## Σ17(410) grain boundary in Cu with S for its roomy atom and its tight atom taken out
LDA (SIESTA, on a learned potential's structure, single-ζ) results
specific resistance AR: 0.7232 fΩ m²